Calculated properties

Formula  Method  Remark  Result
MoSi₂N₄/tungsten ditelluride van der Waals heterostructure  HSE06 with r2SCAN's spin-orbit shift  -  calculated band gap Eg of WTe₂ 1.14 eV; calculated band gap Eg of MoSi₂N₄ 2.40 eV
WSTe/zirconium diselenide van der Waals heterostructure  HSE06 with r2SCAN's spin-orbit shift  unreliable, as it has next to no gap  calculated band gap Eg of ZrSe₂ 1.08 eV; calculated band gap Eg of WSTe 1.65 eV
gallium selenide/WSTe van der Waals heterostructure  HSE06 with r2SCAN's spin-orbit shift  -  calculated band gap Eg of WSTe 1.65 eV; calculated band gap Eg of GaSe 2.98 eV
MoTe2 on Sb2Te3  HSE06 with r2SCAN's spin-orbit shift  -  calculated band gap Eg of Sb₂Te₃ 0.718 eV; calculated band gap Eg of MoTe₂ 1.37 eV
gallium(II) sulfide/MoSi₂N₄ van der Waals heterostructure  HSE06 with r2SCAN's spin-orbit shift  -  calculated band gap Eg of MoSi₂N₄ 2.40 eV; calculated band gap Eg of GaS 3.30 eV
MoₓW₁₋ₓSe₂ (x = 0.5)/platinum diselenide van der Waals heterostructure  HSE06 with r2SCAN's spin-orbit shift  -  calculated band gap Eg of PtSe₂ 1.74 eV; calculated band gap Eg of Mo₀.₅W₀.₅Se₂ 1.76 eV
MoSi₂N₄/indium monoselenide van der Waals heterostructure  HSE06 with r2SCAN's spin-orbit shift  -  calculated band gap Eg of InSe 2.39 eV; calculated band gap Eg of MoSi₂N₄ 2.40 eV
MoₓW₁₋ₓSe₂ (x = 0.25)/ZrSSe van der Waals heterostructure  HSE06 with r2SCAN's spin-orbit shift  -  calculated band gap Eg of ZrSSe 1.38 eV; calculated band gap Eg of Mo₀.₂₅W₀.₇₅Se₂ 1.74 eV
aluminum oxychloride/MoSi₂N₄ van der Waals heterostructure  HSE06 with r2SCAN's spin-orbit shift  -  calculated band gap Eg of MoSi₂N₄ 2.40 eV; calculated band gap Eg of AlOCl 7.51 eV
titanium nitride bromide/WSi₂N₄ van der Waals heterostructure  HSE06 with r2SCAN's spin-orbit shift  unreliable, as it has next to no gap  calculated band gap Eg of WSi₂N₄ 2.73 eV; calculated band gap Eg of TiNBr 1.60 eV
boron nitride/In2Se3-down van der Waals heterostructure  HSE06 with r2SCAN's spin-orbit shift  -  calculated band gap Eg of In₂Se₃-down 1.50 eV; calculated band gap Eg of BN 5.65 eV
GeS on MoSi2N4  HSE06 with r2SCAN's spin-orbit shift  -  calculated band gap Eg of MoSi₂N₄ 2.40 eV; calculated band gap Eg of GeS 2.38 eV